First-principles data

With LDA, we obtain for In substituting for Cu in CuPN2 (space group I-42d) (1 in 8) a theoretical maximum bandgap in the neighbourhood of the Fermi energy of 1.002 eV and a theoretical highest occupied to lowest unoccupied eigenvalue gap of 0.000 eV.
With PBEsol, we obtain for the (001) surface of CeAgSi2 (space group Cmcm) (8.3 Å film) a work function of 3.89 eV.
With r2SCAN+rVV10, we obtain for a sheet of WMoS3Se (space group C2/m) (1 layer) a CBM effective mass of 0.41 mₑ.
With LDA, we obtain for the strontium zinc fluoride SrZn2F6 (space group C2/m) a theoretical smallest valence-to-conduction band gap at the same k-point of 5.018 eV.
Calculations on V substituting for Bi in SrBi2O6 (space group P-31m) (1 in 6) with PBEsol yield a substitution energy of -4.63 eV.
With PBEsol, we obtain for the (110) surface of fergusonite LuNbO4 (space group C2/c) (9.3 Å film) an ionization energy of 5.56 eV.
With r2SCAN+D3(BJ)-ATM, we obtain for neutral Al on the Cd site (Al(Cd)) in cadmium aluminum telluride CdAl2Te4 (space group P-42m) (28-atom host supercell, chemical potentials taken from the elemental phases) (remark: doubtful) a defect formation energy of 1.14 eV.
Calculations on a (0 0 1)-oriented surface of uranium chromium oxide UCrO4 (space group P2_1/c) (10.7 Å thick film) with PBEsol+SOC yield a surface energy per unit area of 1.02 J/m2.